- Q³ α-cristobalite SiO2(101) surface (4.9 SiOH nm⁻²), band of the Si-O stretch of OH bonded to Si (mixed with the bend of OH bonded to Si; motion of the slab's own bonds; 8 modes per cell) at the reacting site before the step O-H* + HfCl4 → O-HfCl3* + HCl, 1.6 nm² supercell: r2SCAN+rVV10 (remark: such values missed their lab check in r2SCAN+rVV10) position of the band's lowest-lying mode in the harmonic approximation 890 cm-1, ω_harm (highest mode of the band) 957 cm-1, harmonic IR band position for out-of-plane polarization 926 cm-1, harmonic wavenumber for an electric field parallel to the surface 914 cm-1
- Au segregant at the N-terminated Cu(111)/WC-type TaN(0001) coincidence interface, area per solute 0.66 nm², supercell with 4:3 surface cells, rotation angle 30°, in-plane strains in TaN of -0.6% and -0.6%: GGA-PBEsol (remark: not checked against measurements; an idealized interface, with no sites tried inside the TaN) ΔE_seg for the most stable segregation site, bulk Cu substitutional reference (negative = attractive) -0.04 eV
- 3C-SiC, defect pair of a Se atom occupying a Si lattice site and a vacancy on the Si sublattice, at the energy minimum of the migration path: DD-r2SCAN (remark: not checked against measurements) P_min (q = +1, EF at VBM), lowest principal value of the elastic dipole tensor Pij (P > 0 for expansion) -27.7 eV, intermediate principal value of the elastic dipole tensor (positive = expansive) for charge state +1, Fermi level at the VBM -1.4 eV, P1 in the +1 charge state for EF = Ev (elastic dipole principal values ordered P1 ≥ P2 ≥ P3, positive for dilatation of the crystal) 5.4 eV
- reactant adduct in the vapor-phase protolysis step MoBr4 + H2O2 → Mo(OOH)Br3 + HBr, S = 1: PW6B95-D3(BJ)//ωB97X-D3(BJ) (remark: not checked against measurements) relative enthalpy at 298 K (vs. separated reactants) -49.5 kJ mol⁻¹
- WC [P-6m2], Pt_i migration: r²SCAN net Bader charge of the Pt atom in the transition state -0.74 e, transition-state platinum magnetic moment 0 μB, saddle-point relaxation volume 21.9 Å3, closest Pt-C contact in the saddle-point configuration 2.06 Å, closest Pt-W contact in the saddle-point configuration 2.36 Å
- Si(100)(2×1) with H–Si–Si–H dimers after taking up 2.5 × 10¹⁴ HF/cm², recoil ejection of F from the surface, topmost F, bonded to 1 surface Si atom, initial velocity along the outward normal, 1.18 nm² supercell, T = 0 K: r2SCAN molecular dynamics (remark: this method missed its lab check on differences between elements' cohesive energies; may be off, as the trajectory didn't conserve energy well; from the kinematics of one elastic head-on hit from behind, so not a sputtering threshold) minimum He projectile energy E_min for the threshold recoil 8.66 eV, minimum Ne projectile energy E_min for the threshold recoil 4.98 eV, minimum Ar projectile energy E_min for the threshold recoil 5.70 eV, minimum Kr projectile energy E_min for the threshold recoil 8.26 eV, minimum Xe projectile energy E_min for the threshold recoil 11.3 eV, threshold electron energy for knock-on ejection 41.4 keV
- the gas-phase ligand exchange Al(C2H5)2(CH3) + Al(CH3)3 → Al(C2H5)(CH3)2 + Al(C2H5)(CH3)2: ωB97M-V//ωB97X-D3(BJ) (remark: not checked against measurements) ΔH of reaction at 298 K -0.4 kJ mol⁻¹, Gibbs free energy of reaction at 100 °C and 1 bar -5.7 kJ mol⁻¹, Gibbs free energy of reaction at 200 °C and 1 bar -7.3 kJ mol⁻¹, Gibbs free energy of reaction at 300 °C and 1 bar -8.8 kJ mol⁻¹, Gibbs free energy of reaction at 400 °C and 1 bar -10.4 kJ mol⁻¹
- a-InZnO (In:Zn = 1:3), Zn atom (bonded to 5 O and 1 H; to 5 O without the defect; 1.77 Å from the defect) at interstitial H (charge -1; as H on metal; nearest metals Zn at 1.7 Å, Zn at 1.8 Å, Zn at 2.4 Å, Zn at 3.0 Å and Zn at 3.3 Å): LAK on r2SCAN geometries (remark: such values missed their lab check; a learned potential made the glass; it may ionize in a larger cell; usually not the lowest form at this charge) ⁶⁷Zn quadrupole coupling C_Q (eQV_zz/h) 11.1 MHz
- clean Ge(100)-p(2×2) with buckled dimers, Co atom (bonded to 7 C, and to Ge of the surface) of intact adsorbed CoCp(CO)2, adsorption density 0.78 nm⁻²: PBEsol ΔSCF on r2SCAN+rVV10 geometries (remark: its lab check passed, but had no case like this; its calibration, in a metal, may not carry over; less sure, as electrons probably drifted into a level that the hole pulls down; less sure for a transition metal in a compound) Co 2p3/2 core-level binding energy (CLBE, from the surface's pre-adsorption vacuum level, aligned to one measured peak) 785.92 eV
- amorphous In-Ga-Zn oxide (In:Ga:Zn = 4:2:3), In atom (neighbours O at 2.07, 2.12, 2.13, 2.16 and 2.34 Å; nearest metal Zn at 3.11 Å; 5.35 Å from the defect) at an O vacancy holding one H (charge 0; as H on metal; the missing O was bonded to 3 In; nearest metals In at 2.1 Å, In at 2.2 Å, In at 2.3 Å, Ga at 3.0 Å and Zn at 3.4 Å): r²SCAN (remark: a learned potential made the glass; it may ionize in a larger cell; this form is never the stable one in HSE06) Ns↑ − Ns↓ in the atom's PAW sphere 0.004 electrons, p-orbital spin population in the atom's PAW sphere 0.000 electrons, d contribution to the atomic spin moment inside the PAW sphere 0.001 electrons
- (2×1) Si0.5Ge0.5(100) with one hydrogen atom chemisorbed on each atom of the surface dimers, etch step (*Si)Ge(OH)3 + H2O(g) + H2O(g) → *SiH + Ge(OH)4(g) + H2O(g) (H2O breaking the last Ge-Si back bond, with a second H2O as the proton's relay; once the site has reacted with 2 H2O), reaction site: Ge, initial bonds to O: 1.78, 1.79 and 1.80 Å, to Si: 2.39 Å, bond broken: 2.39 Å, cell area: 1.22 nm²: HSE06-D3(BJ)//r2SCAN+rVV10 with a ωB97M-V cluster correction (remark: r2SCAN+rVV10 missed its lab check on barriers; a lower path may exist; one random arrangement of the alloy) barrier height ΔE‡ above the adsorbed pre-reaction complex 2.08 eV, ETS (relative to separated reactants) 1.08 eV, overall energy barrier (largest increase from any state to a subsequent one, including desorption) 2.08 eV
- non-crystalline In–Ga–Zn oxide with [In]:[Ga]:[Zn] = 2:3:1, O atom (neighbours Ga at 1.82 Å (which has 4 O), Ga at 1.84 Å (4 O), Zn at 2.09 Å (5 O)), melt-quench model no. 5, without defects, 1 eV smearing, energy calibration from the experimental ZnO peak position: r2SCAN with a full core hole (remark: such values missed their lab check; a learned potential made the glass) O K-edge absorption onset at a cross section of 0.25 Mb 532.37 eV, absorption-weighted mean photon energy ⟨E⟩ at the O K edge from 528 to 548 eV 538.91 eV, energy position of peak 1 of 4 in the O K-edge X-ray absorption near-edge structure 534.8 eV, O K-edge absorption peak energy (2nd of 4 peaks) 538.0 eV, E_peak (O K-edge absorption, peak 3 of 4) 543.0 eV, O K-edge NEXAFS peak position (4th of 4) 545.9 eV
- zincblende ZnS [F-43m], Te atom occupying a S lattice site: HSE r_min(Te–Zn), charge state q = +1 2.58 Å, tellurium displacement from the lattice site in the +1 charge state 0.03 Å
- PF3 adsorbed on the Al-terminated NiAl(100) surface: RPBE//rev-vdW-DF2 (remark: the same calculation in rev-vdW-DF2 missed its lab check) energy of adsorption (negative = exothermic) -1.61 eV, reaction energy to form it from the gases HF, PH3 and H2 -2.63 eV
- reaction COOH* → CO2* + H* on Si-terminated ZrSi2(021) (axes c < a < b): r2SCAN+rVV10//rev-vdW-DF2 (remark: the same calculation in rev-vdW-DF2 missed its lab check) energy barrier for the surface reaction from the adsorbed initial state 0.77 eV
- reaction NiCp(NO)(g) + 2 SiH4(g) → NiSi2(s) + 1/2 CpH(g) + 5/4 C2H4(g) + NH3(g) + H2O(g): ωB97M-V with measured sublimation enthalpies and rev-vdW-DF2's formation energy of the solid (remark: this method missed its lab check) reaction enthalpy at 298 K -5.97 eV